Calculated properties

the thermal Rh ALD recipe on Rh(100) with Rh(HFAC)(CO)2 dosed first and H2O second (doses: 10 Pa for 2 s then 100 Pa for 10 s, with 5 s purges, hfac: hexafluoroacetylacetonate) was studied in a mean-field microkinetic model on r²SCAN+rVV10//rev-vdW-DF2 (worse than guessing on published processes) (remark: this model missed its lab check; the model has no sink for the precursor's carbon, so any that stays limits growth; saturation is unsure, as dense layers rebuild the surface; self-limited growth), where its net GPC (Rh, 300 °C) equals 2.1 atoms/nm² and its net GPC (Rh, 400 °C) equals 2.7 atoms/nm².